DFT results

formula, system, functional, remark, result
Si DB (Si2O≡Si•) near the Si(001)/nitrided SiO2/HfO2 interface, "0.4 Å below the upper SiO2/Si(001) interface (interface 1), in the Si", TASK, one site in one model; one charge is only metastable; the same calculation in HSE06 failed its lab check, (+1/0) charge transition level above the Si VBM -0.11 eV
regular Si-Si bond with added NH near the interface of nitrided SiO2 on Si(001), "located in Si, interface 1 at a distance of 1.2 Å", HSE06 hybrid DFT, one site in one model; one charge is only metastable; a lower structure may be missing; this method missed its lab check, (0/-1) charge transition level above the Si VBM 3.57 eV; (0/-2) charge transition level above the Si VBM 2.27 eV
interstitial H near the interface of Si4O5N2 on Si(001), "1.3 Å into the Si from interface 1, bonded to 1 Si at charge +1, bonded to 1 Si at charge -1", HSE06 hybrid DFT, one site in one model; includes a wider rearrangement of the stack; not converged with the cell's size; its depth differs with its charge; this method missed its lab check, "(+1/-1) charge transition level above the Si VBM 0.52 eV; (+1/-1) charge transition level below the CBM of Si 0.61 eV; +1/-1 trap level above the valence band edge of amorphous Si4O5N2 3.02 eV; Ec − E(+1/-1), amorphous Si4O5N2 2.99 eV"
near-interfacial nitrogen vacancy in the Si3N4/Si(111) system, "site in the amorphous Si3N4 film, 3.6 Å off interface 2, CN = 3 (Si)", TASK, one site in one model; one charge is only metastable; the glass itself may hold the carrier; includes a wider rearrangement of the stack; the carrier is trapped on other atoms nearby; its rebonding leaves an atom further out short of a bond; not converged with the cell's size; the same calculation in HSE06 missed its lab check, (+1/0) charge transition level above the Si VBM 1.28 eV